Simulation summary

[PBE+D3] ordered Au2Sb0.25As0.75 [No. 38] (remark: doubtful: it includes the strain energy of another functional's geometry): enthalpy of formation = 0.20 eV/atom
[LDA] ordered Si1.5Ge0.5C [No. 156] (remark: doubtful: it includes the strain energy of another functional's geometry): enthalpy of formation = 0.14 eV/atom
[MACE-MPA-0 (machine-learned potential)] ordered Ga0.6Al0.4Sb [No. 5]: enthalpy of formation = -0.17 eV/atom
[PBE+U] SnZn2Gd5 [No. 140]: enthalpy of formation = -0.36 eV/atom